We ran r2SCAN+rVV10 on one Cl2 molecule in non-crystalline SiO2 (at one supercell's bottleneck, ringed by 9 Si and 9 O atoms and centred 2.17 Å from the nearest atom of the empty host, with a closest Cl–O contact of 2.71 Å) (remark: a learned potential made the glass) and found that its length of the activated jump is 6.3 Å, its maximum host-atom displacement between the endpoints of the migration step is 0.6 Å, its energy barrier for that single jump from its higher-energy side at coarser settings is 1.05 eV and its ΔE‡ for that one hop from the deeper to the shallower site (coarser settings) is 1.86 eV.